Calculated properties

Task: estimate the DFT-PBE result for the (110) surface of Heusler Co2MnSi (slab thickness = 7.8 Å).
Answer: magnetic moment 1.1 Bohr magnetons per atom

Q: What does DFT-r2SCAN give for FeCoPd2 (#47)?
A: The magnetic moment is 1.5 Bohr magnetons per atom.

Q: What does DFT-PBE give for a slab model of the (10-11) surface of trinickel disulphide (≈8 Å thick, Ni → Cr substitution at the outermost Ni sites)?
A: The magnetic moment is 0.6 Bohr magnetons per atom.

Task: estimate the DFT-HSE06 result for a freestanding sheet of chromium(III) oxide chloride.
Answer: magnetic moment 1.0 Bohr magnetons per atom

Task: estimate the DFT-PBEsol result for the (11-20) surface of NiPt (#166) (slab thickness = 6.7 Å).
Answer: magnetic moment 0.5 Bohr magnetons per atom

Task: estimate the DFT (LDA) result for CoFe (Cmmm).
Answer: magnetic moment 2.2 Bohr magnetons per atom
Experiment gives CoFe (Pm-3m) a saturation moment per atom of 2.42 μB (ordered alloy).

Task: estimate the TPSS result for VAlBi (#151).
Answer: magnetic moment 0.3 Bohr magnetons per atom

Q: What does DFT-PBEsol give for the (11-20) surface of FeMnSSe (#160) (slab thickness = 3.5 Å)?
A: The magnetic moment is 1.2 Bohr magnetons per atom.

Q: What does WC give for the (111) surface of fcc nickel (slab thickness = 8.1 Å)?
A: The magnetic moment is 0.7 Bohr magnetons per atom.

Task: estimate the DFT-r2SCAN result for the (001) surface of V4GaS8 (F-43m) (14.4 Å film).
Answer: magnetic moment 0.4 Bohr magnetons per atom

Task: estimate the DFT-r2SCAN result for the (11-20) surface of CuCrS2 (R3m) (3.5 Å film).
Answer: magnetic moment 0.8 Bohr magnetons per atom

Q: What does DFT-PBE give for MnVO4 (#14)?
A: The magnetic moment is 0.7 Bohr magnetons per atom.